chalcopyrite silver indium sulfide [I-42d]; r²SCAN; calculated density 4.83 g/cm³; decomposition energy (negative if stable) -31 meV atom⁻¹; cohesive energy 3.37 eV/atom; vs experimental value: density = 5 g/cm³ (chalcopyrite, low-temperature form)
ZrTaTe4 [C2/m]; r²SCAN+rVV10; calculated density 7.49 g/cm³; decomposition energy (negative if stable) 40 meV atom⁻¹; cohesive energy 4.76 eV/atom; D(E_F) 0.46 per eV per atom
K2O6PV [Cc]; PBEsol; calculated density 2.54 g/cm³
GaHSiYb [P3m1]; r²SCAN; calculated density 7.08 g/cm³; decomposition energy (negative if stable) 41 meV atom⁻¹; cohesive energy 3.46 eV/atom; D(E_F) 0.11 per eV per atom
pyrite-type PtBi2 [Pa-3]; r²SCAN+rVV10; calculated density 13.34 g/cm³; decomposition energy (negative if stable) 7 meV atom⁻¹; cohesive energy 4.01 eV/atom; D(E_F) 0.27 per eV per atom; vs experimental value: density = 13.526 g/cm³ (pyrite, 298 K)
DyIr3B2 [P6/mmm]; r²SCAN; calculated density 15.79 g/cm³; decomposition energy (negative if stable) 6 meV atom⁻¹; D(E_F) 0.30 per eV per atom
AcRhTi [P4/nmm]; r²SCAN; calculated density 8.77 g/cm³; decomposition energy (negative if stable) 111 meV atom⁻¹; cohesive energy 5.07 eV/atom; D(E_F) 1.13 per eV per atom
NbOF3 [R32]; r²SCAN+rVV10; calculated density 3.33 g/cm³; cohesive energy 5.69 eV/atom
BO3Rh [R-3c]; r²SCAN+rVV10; calculated density 6.01 g/cm³; decomposition energy (negative if stable) -40 meV atom⁻¹; cohesive energy 5.94 eV/atom
Ba2AuO2I [I4/mmm]; r²SCAN+rVV10; calculated density 7.11 g/cm³; cohesive energy 4.64 eV/atom
Pt2In3 [P-3m1]; r²SCAN; calculated density 12.13 g/cm³; cohesive energy 4.31 eV/atom; D(E_F) 0.204 per eV per atom
Ru2Si2Ti [I4/mmm]; r²SCAN; calculated density 7.38 g/cm³; decomposition energy (negative if stable) 244 meV atom⁻¹; cohesive energy 5.91 eV/atom; D(E_F) 0.44 per eV per atom
AsCu4KS4 [P21]; r²SCAN; calculated density 4.26 g/cm³; decomposition energy (negative if stable) 21 meV atom⁻¹; cohesive energy 3.58 eV/atom
Cu2La [P6/mmm]; PBE; calculated density 7.02 g/cm³; decomposition energy (negative if stable) -51 meV atom⁻¹; cohesive energy 3.98 eV/atom; D(E_F) 0.63 per eV per atom
AuCsI4O12 [C2]; PBEsol; calculated density 5.58 g/cm³
HfS2 (hafnium disulfide) [P63mc]; vdW-DF-cx; calculated density 6.07 g/cm³; vs experimental value: HfS2 (hexagonal, P-3m1): density = 6.03 g/cm³ (theoretical density)